DFT results

At the r2SCAN+rVV10 level, a free-standing (101) slab of polar orthorhombic (Pca21) Hf0.5Zr0.5O2 with 8 cation layers (polar axis c, Hf and Zr in alternate planes, with 3 × (O replaced by NH) on each face per 37 Å² cell) (remark: not checked against measurements; it may have no barrier to the lower form; only metastable) shows a mean cation q_Bader (cation layer 1 from the +P face) of 2.49 e, a mean cation q_Bader (cation layer 2 from the +P face) of 2.60 e, a mean cation q_Bader (cation layer 3 from the +P face) of 2.64 e, a mean cation q_Bader (cation layer 4 from the +P face) of 2.67 e, a mean cation q_Bader (cation layer 5 from the +P face) of 2.67 e and a mean cation q_Bader (cation layer 6 from the +P face) of 2.68 e.
At the r2SCAN+rVV10 level, a free-standing (111) slab of polar orthorhombic (Pca21) ZrO2 with 5 cation layers (polar axis c, with 1 HF taken up on each face per 46 Å² cell) (remark: not checked against measurements; it may have no barrier to the lower form; only metastable) shows a mean cation q_Bader (cation layer 1 from the +P face) of 2.67 e, a mean cation q_Bader (cation layer 2 from the +P face) of 2.68 e, a mean cation q_Bader (cation layer 3 from the +P face) of 2.68 e, a mean cation q_Bader (cation layer 4 from the +P face) of 2.68 e and a mean cation q_Bader (cation layer 5 from the +P face) of 2.68 e.
According to r2SCAN+rVV10, a free-standing (011) film of 8 cation layers cut from monoclinic (P21/c) HfO2 (at -1.5% biaxial strain, bare) (remark: not checked against measurements) has a mean Bader charge of the cations in cation layer 1, counted inward from the surface and averaged over the two faces of 2.58 e, a mean Bader charge of the cations in cation layer 2, counted inward from the surface and averaged over the two faces of 2.62 e, a mean Bader charge of the cations in cation layer 3, counted inward from the surface and averaged over the two faces of 2.65 e and a mean Bader charge of the cations in cation layer 4, counted inward from the surface and averaged over the two faces of 2.65 e.
At the r2SCAN+rVV10 level, a free-standing (110) film of 6 cation layers cut from rutile (P42/mnm) TiO2 (bare) (remark: not checked against measurements) shows a mean Bader charge of the cations in cation layer 1, counted inward from the surface and averaged over the two faces of 2.31 e, a mean Bader charge of the cations in cation layer 2, counted inward from the surface and averaged over the two faces of 2.35 e and a mean Bader charge of the cations in cation layer 3, counted inward from the surface and averaged over the two faces of 2.35 e.